DFT results

compound	case	method	result
rock salt GaN with Hf on 6.25% of the cation sites and compensating vacancies on 2.08% of the cation sites	stress-free, one quasi-random Ga44Hf3N48 cell	r2SCAN+rVV10	volume per cation site 19.04 Å³
polar orthorhombic (Pca21) HfO2 with Sc on 6.25% of the cation sites and compensating vacancies on 1.56% of the O sites	stress-free, one quasi-random Hf30Sc2O63 cell, uniform polarization reversal through the tetragonal structure	r2SCAN+rVV10	volume per cation site (at the transition state) 33.05 Å³; calculated band gap (at the transition state) 4.52 eV
polar Pca2₁ phase of HfO2 with 6.25 cat.% Sr and compensating vacancies on 3.12% of O sites, the Sr filling adjacent cation planes perpendicular to b in turn	Pbcm-mediated uniform switching, O displaced through the metal planes, Hf30Sr2O62 supercell, no external stress	r2SCAN+rVV10	volume per cation site (at the transition state) 33.10 Å³; calculated band gap (at the transition state) 3.14 eV
antipolar orthorhombic (Pbca) Hf0.5Zr0.5O2 with Gd on 12.5% of the cation sites and Nb on 12.5% of the cation sites	stress-free, one quasi-random Hf12Zr12Gd4Nb4O64 cell	r2SCAN+rVV10	volume per cation site 33.78 Å³
Si-doped wurtzite ZnO with Si on 4.17% of cation sites and charge-compensating vacancies on 4.17% of cation sites	zero stress, one Zn44Si2O48 special quasirandom structure (SQS)	r2SCAN+rVV10	volume per cation site 23.16 Å³; c/a ratio 1.611; mean internal parameter u 0.3804
zincblende AlN with 18.8% Si and 6.25% charge-compensating vacancies on the cation sublattice	zero stress, one Al36Si9N48 special quasirandom structure (SQS)	r2SCAN+rVV10	volume per cation site 20.28 Å³
polar orthorhombic (Pca21) ZrO2 with Mo on 12.5% of the cation sites and compensating vacancies on 6.25% of the cation sites	stress-free, one quasi-random Zr26Mo4O64 cell, lowest unconstrained path found for polarization reversal in 32 formula units	r2SCAN+rVV10	volume per cation site (at the transition state) 34.49 Å³; calculated band gap (at the transition state) 2.62 eV
rock salt AlN with compensating vacancies on 4.17% of the cation sites and compensating vacancies on 4.17% of the N sites	stress-free, Al46N46 cell	r2SCAN+rVV10	volume per cation site 16.57 Å³
vacancy-compensated Al-doped Pca2₁ ZrO2, Al on 6.25% of cation sites and vacancies on 1.56% of O sites	σ = 0, Zr30Al2O63 SQS (one configuration), lowest path found for P reversal of 32 f.u., no constraint on the path	r2SCAN+rVV10	volume per cation site (at the transition state) 33.74 Å³; calculated band gap (at the transition state) 3.98 eV
polar orthorhombic (Pca21) HfO2 with In on 12.5% of the cation sites and Ta on 12.5% of the cation sites	stress-free, one quasi-random Hf24In4Ta4O64 cell, uniform polarization reversal with the polar and spacer layers swapping roles	r2SCAN+rVV10	volume per cation site (at the transition state) 34.87 Å³; calculated band gap (at the transition state) 4.48 eV
HfO2 in the tetragonal P42/nmc phase with 12.5% lanthanum and 12.5% niobium substitution on the cation sublattice	zero stress, one Hf24La4Nb4O64 special quasirandom structure (SQS)	r2SCAN+rVV10	volume per cation site 34.44 Å³
wurtzite ZnO alloyed with Ca at 50% of the cation sites	zero stress, single Zn24Ca24O48 SQS, homogeneous polarization switching via the nonpolar h-BN-like phase	r2SCAN+rVV10	volume per cation site (at the transition state) 27.28 Å³; c/a ratio (at the transition state) 1.276; calculated band gap (at the transition state) 2.29 eV
zinc blende AlN with Zn on 4.17% of the cation sites and Ti on 4.17% of the cation sites	stress-free, one quasi-random Al44Zn2Ti2N48 cell	r2SCAN+rVV10	volume per cation site 21.06 Å³
vacancy-compensated Ga-doped Pca2₁ Hf0.5Zr0.5O2, Ga on 6.25% of cation sites and vacancies on 1.56% of O sites	(111) film, 0% biaxial strain, Hf15Zr15Ga2O63 SQS cell, homogeneous polarization switching with polar and spacer layers interchanged	r2SCAN+rVV10	volume per cation site (at the transition state) 33.54 Å³; calculated band gap (at the transition state) 4.16 eV
rock-salt GaN co-doped with 12.5 at.% Ca and 12.5 at.% Ti (cation basis)	zero stress, one Ga36Ca6Ti6N48 special quasirandom structure (SQS)	r2SCAN+rVV10	volume per cation site 21.31 Å³
antipolar orthorhombic (Pbca) HfO2 with Zr on 75% of the cation sites, with the dopants filling adjacent cation planes in turn, normal to the polar phase's b axis	stress-free, Zr24Hf8O64 cell	r2SCAN+rVV10	volume per cation site 33.45 Å³